crystal & symmetry & functional & result \\
\hline
Na2SrCl4 & Cmcm & r²SCAN+rVV10 & EFG V$_{zz}$ (Na) -0.33 ×10²¹ V/m²; EFG asymmetry parameter η at the Na site 0.67; Na quadrupolar coupling constant C$_Q$ (absolute value) 0.836 MHz; highest nuclear quadrupole resonance frequency of sodium 0.448 MHz; EFG V$_{zz}$ (Sr) 4.30 ×10²¹ V/m²; EFG asymmetry parameter η at the Sr site 0.99 \\
tetragonal TiV$_3$Fe$_4$ & P4/mmm, no. 123 & DFT (r2SCAN) & EFG V$_{zz}$ (Ti) -0.17 ×10²¹ V/m²; EFG asymmetry parameter η at the Ti site 0.00; Ti quadrupolar coupling constant C$_Q$ (absolute value) 1.04 MHz; highest nuclear quadrupole resonance frequency of titanium 0.223 MHz \\
orthorhombic SrMg$_4$Ni & Pmma, no. 51 & DFT (r2SCAN) & EFG V$_{zz}$ (Sr) 2.66 ×10²¹ V/m²; EFG asymmetry parameter η at the Sr site 0.65; Sr quadrupolar coupling constant C$_Q$ (absolute value) 19.6 MHz; highest nuclear quadrupole resonance frequency of strontium 3.15 MHz; EFG V$_{zz}$ (Ni) -1.38 ×10²¹ V/m²; EFG asymmetry parameter η at the Ni site 0.23 \\
Cs2Tl3InBr6 & C2/m & r²SCAN+rVV10 & EFG V$_{zz}$ (Cs) -2.03 ×10²¹ V/m²; EFG asymmetry parameter η at the Cs site 0.67; Cs quadrupolar coupling constant C$_Q$ (absolute value) 0.169 MHz; highest nuclear quadrupole resonance frequency of cesium 0.034 MHz; EFG V$_{zz}$ (In) -2.11 ×10²¹ V/m²; EFG asymmetry parameter η at the In site 0.19 \\
orthorhombic MgPtSn$_2$ & Cmcm, no. 63 & DFT (r2SCAN) & EFG V$_{zz}$ (Mg) 2.01 ×10²¹ V/m²; EFG asymmetry parameter η at the Mg site 0.93; Mg quadrupolar coupling constant C$_Q$ (absolute value) 9.69 MHz; highest nuclear quadrupole resonance frequency of magnesium 2.59 MHz; EFG V$_{zz}$ (Sn) 6.94 ×10²¹ V/m²; EFG asymmetry parameter η at the Sn site 0.11 \\
tetragonal Y$_2$MgSnN & P4/mmm, no. 123 & DFT (r2SCAN) & EFG V$_{zz}$ (Y) -15.7 ×10²¹ V/m²; EFG asymmetry parameter η at the Y site 0.20; EFG V$_{zz}$ (Mg) -2.95 ×10²¹ V/m²; EFG asymmetry parameter η at the Mg site 0.00; Mg quadrupolar coupling constant C$_Q$ (absolute value) 14.2 MHz; highest nuclear quadrupole resonance frequency of magnesium 4.26 MHz \\
LaCo5Ge3 & Cmcm & DFT (r2SCAN) & EFG V$_{zz}$ (La) 4.46 ×10²¹ V/m²; EFG asymmetry parameter η at the La site 0.59; La quadrupolar coupling constant C$_Q$ (absolute value) 22.2 MHz; highest nuclear quadrupole resonance frequency of lanthanum 4.58 MHz \\
orthorhombic ZrMoCr & Imma, no. 74 & DFT (r2SCAN) & EFG V$_{zz}$ (Zr) -1.38 ×10²¹ V/m²; EFG asymmetry parameter η at the Zr site 0.48; Zr quadrupolar coupling constant C$_Q$ (absolute value) 5.86 MHz; highest nuclear quadrupole resonance frequency of zirconium 1.69 MHz; EFG V$_{zz}$ (Mo) 6.14 ×10²¹ V/m²; EFG asymmetry parameter η at the Mo site 0.60 \\
orthorhombic Mn$_2$ZrWO$_8$ & Cmmm, no. 65 & r²SCAN+U & EFG V$_{zz}$ (Mn) 4.94 ×10²¹ V/m²; EFG asymmetry parameter η at the Mn site 0.58; Mn quadrupolar coupling constant C$_Q$ (absolute value) 39.4 MHz; highest nuclear quadrupole resonance frequency of manganese 11.2 MHz; EFG V$_{zz}$ (Zr) 7.49 ×10²¹ V/m²; EFG asymmetry parameter η at the Zr site 0.03 \\
triclinic Ag$_2$AuNpCl$_8$ & P$\bar{1}$, no. 2 & r²SCAN+U & EFG V$_{zz}$ (Ag) 5.38 ×10²¹ V/m²; EFG asymmetry parameter η at the Ag site 0.57 \\
tetragonal La$_8$SiSb$_5$ & I$\bar{4}$, no. 82 & r²SCAN+rVV10 & EFG V$_{zz}$ (Si) 1.84 ×10²¹ V/m²; EFG asymmetry parameter η at the Si site 0.00 \\
tetragonal SrCuSb$_2$ & P4/nmm, no. 129 & r²SCAN+rVV10 & EFG V$_{zz}$ (Sr) 0.25 ×10²¹ V/m²; EFG asymmetry parameter η at the Sr site 0.00; Sr quadrupolar coupling constant C$_Q$ (absolute value) 1.82 MHz; highest nuclear quadrupole resonance frequency of strontium 0.303 MHz; EFG V$_{zz}$ (Cu) -0.06 ×10²¹ V/m²; EFG asymmetry parameter η at the Cu site 0.00 \\
hexagonal Sc$_3$CuAl$_3$Sn$_2$ & P$\bar{6}$2m, no. 189 & DFT (r2SCAN) & EFG V$_{zz}$ (Sn) -10.5 ×10²¹ V/m²; EFG asymmetry parameter η at the Sn site 0.00 \\
cubic Rb$_7$NaGe$_8$ & Pa$\bar{3}$, no. 205 & DFT (r2SCAN) & EFG V$_{zz}$ (Na) -2.11 ×10²¹ V/m²; EFG asymmetry parameter η at the Na site 0.00; Na quadrupolar coupling constant C$_Q$ (absolute value) 5.31 MHz; highest nuclear quadrupole resonance frequency of sodium 2.66 MHz \\
monoclinic NaCoPO$_4$ & P2$_1$/c, no. 14 & r²SCAN+U & EFG V$_{zz}$ (Na) -1.00 ×10²¹ V/m²; EFG asymmetry parameter η at the Na site 0.70; Na quadrupolar coupling constant C$_Q$ (absolute value) 2.51 MHz; highest nuclear quadrupole resonance frequency of sodium 1.36 MHz; EFG V$_{zz}$ (Co) -0.82 ×10²¹ V/m²; EFG asymmetry parameter η at the Co site 0.33 \\
monoclinic Y$_2$Ru$_2$Si & C2/c, no. 15 & DFT (r2SCAN) & EFG V$_{zz}$ (Si) -4.42 ×10²¹ V/m²; EFG asymmetry parameter η at the Si site 0.36 \\